third activated complex of the reaction in which H3PO4 splits the aluminum–antimony bond of Al(OH)2(H2O)-SbH2 (a cluster mimicking AlSb) in aqueous solution, 3 further explicit waters, etchant at 1 mol/L, a path on which the metal first binds the new group; at this point: H transfer by B3LYP-D4/C-PCM -> d(Al–Sb) for the bond to the leaving group 4.210 Å, abs(ν_imag) 1281 cm-1
second reaction intermediate (IM2) in the aqueous-phase Al–Sb scission of the AlSb model cluster Al(OH)2(H2O)-SbH2 by HBr, 3 further explicit waters, etchant at 1 mol/L, its parts already together, a path on which the metal first binds the new group; at this point: with the bond broken and a new group other than water on the metal by B3LYP-D4/C-PCM -> d(Al–Sb) for the bond to the leaving group 4.506 Å, length of the new Al-Br bond 2.530 Å, angle θ between the newly formed bond and the bond to the leaving group (LG) 121 deg
second intermediate in the aqueous oxidation of the Al-Sb bond of Al(OH)2(H2O)-SbH2 (a cluster model of AlSb) by H2O2, 3 further explicit waters, etchant at 1 mol/L, multistep oxidation; at this point: with the bond whole and a new group other than water on the metal by B3LYP-D4/C-PCM -> d(Al–Sb) for the bond to the leaving group 2.664 Å
intermediate 1 in the scission of the Al-Sb bond of AlSb (cluster model Al(OH)2(H2O)-SbH2) by HF in an aqueous medium, 3 further explicit waters, etchant at 1 mol/L, a path on which the metal first binds the new group; at this point: with the bond whole and a new group other than water on the metal by B3LYP-D4/C-PCM -> d(Al–Sb) for the bond to the leaving group 2.659 Å, length of the new Al-F bond 1.711 Å, angle θ between the newly formed bond and the bond to the leaving group (LG) 117 deg
second reaction intermediate (IM2) in the aqueous-phase Al–Sb scission of the AlSb model cluster Al(OH)2(H2O)-SbH2 by HCl, 3 further explicit waters, etchant at 1 mol/L, its parts already together, a path on which the metal first binds the new group; at this point: with the bond broken and a new group other than water on the metal by B3LYP-D4/C-PCM -> d(Al–Sb) for the bond to the leaving group 4.253 Å, length of the new Al-Cl bond 2.143 Å, angle θ between the newly formed bond and the bond to the leaving group (LG) 93 deg